DFT results

r²SCAN+rVV10 run on LaBiTa₂O₈ (P1) finished: ΔHf = -3.01 eV atom⁻¹
DFT (PBEsol) run on RhVSe₄ (P4̄2m) finished: ΔHf = -0.26 eV atom⁻¹
DFT (PBEsol) run on Sc₄Pd₃Pt (Im3̄m) finished: ΔHf = -0.99 eV atom⁻¹
r²SCAN+rVV10 run on HgTaS₂ (P6₃/mmc) finished: ΔHf = -0.90 eV atom⁻¹
DFT (r2SCAN) run on DyIr₃Be₂ (P6/mmm) finished: ΔHf = -0.73 eV atom⁻¹
r²SCAN+rVV10 run on Chevrel phase HoMo₆Se₈ finished: ΔHf = -0.84 eV atom⁻¹
DFT (r2SCAN) run on Sc2TcIn (P4/mmm) finished: ΔHf = -0.45 eV atom⁻¹
DFT (r2SCAN) run on ScTaC2 (I41/amd) finished: ΔHf = -0.81 eV atom⁻¹
r²SCAN+rVV10 run on digallium trisulfide (C2/m) finished: ΔHf = -0.72 eV atom⁻¹ [observed: Ga2S3 (Cc): formation enthalpy -122.8 kcal/mol, or -1.065 eV/atom (298 K)]
r²SCAN+rVV10 run on K₂NaBP₂ (C2/m) finished: ΔHf = -0.53 eV atom⁻¹
DFT (PBE) run on YbNiZn (P6̄2m) finished: ΔHf = -0.34 eV atom⁻¹
r²SCAN+rVV10 run on Nd₄As₅Te₃ (Pm) finished: ΔHf = -1.33 eV atom⁻¹